First-principles data

formula & symmetry & theory & remark & result \\
\hline
K₃Cr(AsO₄)₂ & P-3m1, trigonal & r2SCAN+U & - & m_e* 2.40 mₑ \\
LaPt₂CuAl & I-4m2, tetragonal & r²SCAN & - & real part of the dielectric function at 633 nm -3.7; imaginary permittivity ε″ at 633 nm 14 \\
HfTa₄Mo₅ & P4/mmm, tetragonal & r²SCAN & metallic, and in good metals electrons carry most of the heat & bulk modulus divided by modulus of rigidity 3.60; longitudinal sound velocity 4.71 km s⁻¹; speed of sound (transverse waves) 2.12 km s⁻¹; mean sound speed 2.39 km s⁻¹; Debye temperature T_D 277 K; theoretical minimum κ_L 0.76 W/(m·K) \\
C₁₂H₆Li₂O₄ & P2₁/c, monoclinic & r2SCAN+rVV10 & - & EFG V_zz (Li) 0.12 ×10²¹ V/m²; asymmetry parameter of the electric field gradient at Li 0.79; Li quadrupolar coupling constant C_Q (absolute value) 0.116 MHz; max. NQR freq. (Li) 0.064 MHz \\
La₄AgGa₂ & R-3m, rhombohedral & r²SCAN & - & E_f -0.42 eV atom⁻¹ \\
Sr₂Cu₃AuAs₄ & P-4m2, tetragonal & r²SCAN & - & reflectivity at 450 nm 38 %; reflectivity at 550 nm 37 %; reflectivity at 633 nm 34 %; reflectivity at 650 nm 35 % \\
K₂TlInSe₄ & I-4, tetragonal & r2SCAN+rVV10 & - & mean atoms-in-molecules (AIM) charge on K 0.83 e; mean atoms-in-molecules (AIM) charge on Tl 0.75 e; mean atoms-in-molecules (AIM) charge on In 1.13 e; mean atoms-in-molecules (AIM) charge on Se -0.88 e \\
Fe₂IrPt₆ & Fmmm, orthorhombic & r²SCAN & - & DOS at E_F with SOC 0.66 per eV per atom; E_coh (SOC) 5.37 eV atom⁻¹ \\
La2YCBi & P4/mmm & r2SCAN+rVV10 & - & reflectivity at 450 nm 35 %; reflectivity at 550 nm 26 %; reflectivity at 633 nm 31 %; reflectivity at 650 nm 32 % \\
Na3SnSi3O9F & C2/m & r²SCAN & - & mean Na Bader volume 8.8 Å³; mean Sn Bader volume 9.6 Å³; mean Si Bader volume 2.8 Å³; mean O Bader volume 17.1 Å³; mean F Bader volume 19.2 Å³ \\
TaTc & Pm-3m, cubic & r²SCAN & - & CIELAB lightness 83; a* coordinate in CIELAB color space -3; CIE 1976 b* coordinate 4; metric chroma C*_ab 6 \\
Mg3RhZn & Pmmn & r²SCAN & - & ρλ along the worst axis 17.7 ×10⁻¹⁶ Ω m² \\
MnZn₈ & I4/mmm, tetragonal & r²SCAN & - & mean Mn Bader volume 13.0 Å³; mean Zn Bader volume 14.2 Å³ \\
Yb₂Ni₁₂P₇ & P-6, hexagonal & r²SCAN & - & nearest-neighbour Ni–P distance 2.14 Å; nearest-neighbour Yb–P distance 2.82 Å \\
Mg₂Ni₆C & Fm-3m, cubic & r²SCAN & - & D(E_F) 0.095 per eV per atom \\
Ti₂PdPt & P4/mmm, tetragonal & r²SCAN & - & K_0 187 GPa \\
Tl2Mg3Cl8 & C2/m & r2SCAN+rVV10 & - & density-of-states mass of conduction electrons 4.4 mₑ; effective conduction band density of states (300 K) 2.3e+20 cm⁻³; ΔE to next CB 0.04 eV; effective mass of a hole (m*_h) 1.2 mₑ; m_dh* 2.1 mₑ; valence band effective density of states N_v at 300 K 7.7e+19 cm⁻³ \\
LiAg5Br6 & P3m1 & r2SCAN+rVV10 & - & energy offset between the first and second valence bands 0.00 eV \\
Ba₄Ga₃Si & Pmm2, orthorhombic & r²SCAN & - & net magnetic moment μ 0.00 Bohr magnetons per atom \\
Mn5V(PO4)6 & P1 & r2SCAN+U shifted to the HSE06 gap & - & n_∞ 1.95; high-frequency dielectric constant 3.79; n(589 nm) 2.17; optical birefringence (λ → ∞) 0.074; birefringence value (Δn) at λ = 589 nm 0.240; lowest photon energy with direct absorption coefficient α_dir ≥ 1 μm⁻¹ 2.32 eV \\
K₂In₂RuO₆ & C2/m, monoclinic & r2SCAN shifted to the HSE06 gap & - & n_∞ 2.34; high-frequency dielectric constant 5.47; n(589 nm) 3.11; optical birefringence (λ → ∞) 0.974; birefringence value (Δn) at λ = 589 nm 2.526; lowest photon energy with direct absorption coefficient α_dir ≥ 1 μm⁻¹ 1.93 eV \\
Ti5TaCo6 & Immm & r²SCAN & - & D(E_F) 0.63 per eV per atom \\
BiCdO₂Cl & P2₁/m, monoclinic & r2SCAN+rVV10 & - & density-of-states mass of conduction electrons 0.72 mₑ; effective conduction band density of states (300 K) 1.5e+19 cm⁻³; ΔE to next CB 0.81 eV; effective mass of a hole (m*_h) 2.7 mₑ; m_dh* 3.7 mₑ; valence band effective density of states N_v at 300 K 1.8e+20 cm⁻³ \\
Ta₂Ru₅Si & Pbam, orthorhombic & r²SCAN & - & reflectivity at 450 nm 57 %; reflectivity at 550 nm 52 %; reflectivity at 633 nm 50 %; reflectivity at 650 nm 50 % \\